Calculations on MgO6W2 (Pmn21) with WC yield a DOS near E_F (about ±0.4 eV) of 0.332 states/eV per atom. Calculations on the AlBaGa(11-20) surface (P-6m2) (17.7 Å film) with r2SCAN yield an average distance from each atom to its closest neighbor of 2.872 Å, a distance between the top and bottom atomic planes of the slab of 15.89 Å and a shortest interatomic distance d_min of 2.460 Å.